Simulation summary

formula; system; theory; remark; change in transition-state energy from the clean surface, with both energies relative to the gas [eV]
elementary step Ni(CO)4* → Ni(CO)3* + CO* on NiAl(110) (Al/Ni termination) precovered with 4.3 CO per nm²; 0.94 nm² cell; r2SCAN+rVV10//rev-vdW-DF2; "the same calculation in rev-vdW-DF2 missed its lab check on clean surfaces' barriers; the clean surface was searched harder than the layer; the clean surface's value is doubtful"; 0.28
reaction Ru(C6H6)(tmm)* → Ru(CH2C(CH)CH2)(C6H6)* + H* on Ru(0001) precovered with 3.1 tmm per nm²; 1.59 nm² cell, tmm: trimethylenemethane; RPBE//rev-vdW-DF2; it binds differently on the clean surface; 2.97